Mg-Ni-Al compound MgNi5Al2 (I4/mmm, #139) by r2SCAN meta-GGA → density of states within about 0.2 eV of the Fermi energy 0.580 states/eV per atom
Pt-Cu-Au compound Pt2Cu3Au3 (P2/m, #10) by AM05+SOC → density of states within about 0.2 eV of the Fermi energy 0.423 states/eV per atom